{"compound": "a free-standing (011) film of 8 cation layers cut from polar orthorhombic (Pca21) HfO2", "system": "polar axis c, 1×2 cell, with 3 × (OH⁻ added on the positive face and H⁺ added on the negative face) per 74 Å² cell", "method": "r²SCAN+rVV10", "remark": "not checked against measurements; includes the effect of the field from its faces' net charge; it may have no barrier to the lower form; only metastable", "excess stress per surface in the direction of the 5.22 Å cell edge (positive values tensile) [N/m]": -0.33, "surface excess stress per side of the slab, at right angles to the 5.22 Å cell axis (negative if compressive) [N/m]": 4.18, "absolute off-diagonal in-plane component of the excess stress tensor per face, with one axis along the 5.22 Å cell edge [N/m]": 0.07}